Computed values

Formula  Symmetry  Functional  Result
orthorhombic FePa2GeO8  Cmmm  r2SCAN+U shifted to the HSE06 gap  static refractive index n(0) 2.13; electronic part of the relative permittivity (εel) 4.52; real refractive index (589 nm) 2.19; birefringence Δn at long wavelengths 0.141; birefringence Δn at 589 nm 0.154; Abbe number 24
rhombohedral bismuth orthoborate (BiBO3)  R-3c  r2SCAN shifted to the HSE06 gap  refractive index at 589 nm (E ⊥ c) 2.18; index of refraction along c at a wavelength of 589 nm 2.11